RPBE gives trigonal Ru$_{2}$BiO$_{6}$(0001) in P-31m (remark: on (0001), nearest to Bi and O) a dissociative adsorption barrier of gas-phase H$_{2}$ (RPBE) of 0.80 eV and a RPBE energy of the H$_{2}$ dissociation transition state relative to the gas-phase molecule and clean surface of 0.80 eV.

r2SCAN+rVV10 predicts that chalcopyrite MgSiSb$_{2}$ has a magnetization M of 0.00 μ_B/atom.